formula	symmetry	system	method	result
IrNi$_2$	Cmcm	-	PBEsol	shear modulus 127 GPa; Young's modulus E 331 GPa
AgGe$_2$Sb$_3$	Cc	-	r2SCAN+rVV10	shear modulus 21 GPa; Young's modulus E 55 GPa
NbZrHf$_4$Si$_4$	P4/m	(100) surface plane	r2SCAN	surface formation energy 2.2 J m⁻²
HgCu$_2$SiTe$_3$S	Cm	-	HSE06	calculated minimum direct energy gap 0.91 eV
Ca3Al3N5	P-1	(001) surface, atoms: as cut	r2SCAN	semi-local DFT ionization potential (IP) 5.95 eV; electron affinity (semilocal DFT) 2.75 eV
wurtzite ZnO	P6$_3$mc	(10$\bar{1}$0) surface plane, sites: 1	RPA, on RPBE's structures	hydrogen adsorption energy in the random phase approximation 0.58 eV
L12 CuPt$_3$	-	-	r2SCAN+rVV10	heat of formation -0.1 eV/atom
Si$_{64}$O	R$\bar{3}$m	-	r2SCAN	heat of formation 0.0 eV/atom
Cu2Al2TeSe3	C2	neutral Se vacancy, Se-rich	r2SCAN+rVV10	E$_f$ 3.2 eV
Pt$_7$Mg	Fm$\bar{3}$m	-	r2SCAN	density 18.95 g/cm^3; energy above the convex hull of competing phases -18 meV atom⁻¹; E$_{coh}$ 5.51 eV/atom; DOS(E$_F$) 1.14 per eV per atom
PbGeO$_4$	I4$_1$/a	-	r2SCAN+rVV10	density 8.52 g/cm^3; energy above the convex hull of competing phases 74 meV atom⁻¹; E$_{coh}$ 4.50 eV/atom
CaCsP	P4/nmm	-	r2SCAN	V/N 35 A^3/atom
Sn$_3$SrO$_4$	P$\bar{6}$2c	neutral vacancy on the O sublattice	HSE06	net moment change per monovacancy (ΔM$_{vac}$) 0.00 Bohr magnetons
In$_5$Te	Cm	-	r2SCAN+rVV10	density 6.88 g/cm^3; energy above the convex hull of competing phases 65 meV atom⁻¹; E$_{coh}$ 2.70 eV/atom; DOS(E$_F$) 0.40 per eV per atom
Au$_8$Pd$_4$Ca	I4/mmm	-	r2SCAN	net magnetization 0.0 μB per atom
Ti$_3$Te$_4$	C2/m	-	r2SCAN	weighted surface energy γ̄ (Wulff shape) 0.392 J m⁻²; dominant facet family's share of the equilibrium crystal shape (ECS) area 50 %; ECS flatness 1.89; elongation of the equilibrium crystal habit 1.07; formation energy of a 5 nm nanoparticle -0.775 eV/atom
Al$_2$Cu$_2$Te$_3$Se	C2	-	HSE06	hole Fermi surface complexity factor (HSE06) 1.0; minimum effective mass of holes over all directions at the HSE06 level 0.36 mₑ; m$_h$* in the heaviest direction (HSE06) 0.84 mₑ; min[E$_{VB1}$(k) − E$_{VB2}$(k)] for the top two valence bands near the VBM (HSE06) 0.06 eV; assured p-type complexity factor at the HSE06 level 1.0; assured m*$_{DOS}$,h (HSE06) 0.53 mₑ
Sr$_6$CaSnB$_6$O$_{18}$	R$\bar{3}$	Mg interstitial defect	r2SCAN, against HSE06's band edges	E$_C$ − E$_D$ 2.42 eV; depth ΔE of the deepest defect level from the closer of E$_c$ and E$_v$ 2.42 eV
Sn$_2$Cd$_4$Sr	Cmmm	-	r2SCAN	density 6.99 g/cm^3; energy above the convex hull of competing phases 35 meV atom⁻¹; E$_{coh}$ 2.05 eV/atom; DOS(E$_F$) 0.25 per eV per atom
SnCrAsO$_6$	P4$_2$nm	-	r2SCAN+U	K$_0$ 227 GPa
Al$_3$Os	P4$_2$/mnm	-	r2SCAN+rVV10	net magnetization 0.0 μB per atom
Ag2InGaTe4	I-4	(101) surface	r2SCAN+rVV10	surface formation energy 0.4 J m⁻²
ZnBaGeS$_4$	I222	(100) surface plane	r2SCAN	IP 6.2 eV
Bi$_{16}$Al$_{31}$FeP$_{16}$	C2	-	r2SCAN+rVV10	heat of formation -0.3 eV/atom